Simulation summary

According to DFT (PBEsol), PbZrBa$_2$O$_6$ [P4/mmm] has an effective mass of electrons of 0.30 m0.
At the GFN1-xTB (tight binding) level, alpha-Sn [Fd$\bar{3}$m] ((111) in-plane biaxial strain of -0.5%) shows a strain energy of 0.561 meV atom⁻¹ and an avg. in-plane stress (+ = tension) of -0.510 GPa.
According to DFT (PBEsol), GeCSe4 [C2/m] has an E$_{form}$ of 0.4 eV atom⁻¹.
At the DFT (PBE) level, NbTaSb$_2$ [Imm2] shows an E$_{form}$ of -0.1 eV atom⁻¹.
At the DFT-LDA level, VTaS$_5$ [I4mm] shows a D(E) averaged from about 0.2 eV below to about 0.2 eV above E$_F$ of 0.574 states/eV per atom.
At the HSE06 hybrid DFT level, β-Si3N4 [P63/m] (+4.5% uniaxial strain along [11-20]) shows a calculated E$_g$ of 5.6 eV. When unstrained Si3N4 (amorphous) is measured, the band gap is 5.0 eV (stoichiometric).
According to MACE-MPA-0 (machine-learned potential), Ni$_8$PtFe$_3$ [Pmmm] ((001) in-plane biaxial strain of -3%) has a strain energy of 22.34 meV atom⁻¹ and an avg. in-plane stress (+ = tension) of -10.98 GPa.
At the DFT (PBE) level, Sb$_2$RuFeO$_6$ [Pmm2] (remark: doubtful) shows a mass per unit volume of 6.000 g/cm^3, a mean nearest-neighbour (NN) spacing of 1.967 Å, an a-axis length of 3.656 Å, a unit-cell parameter b of 7.786 Å, a c-axis lattice parameter of 4.827 Å and an average Sb-site bond length (8 nearest neighbors) of 2.561 Å.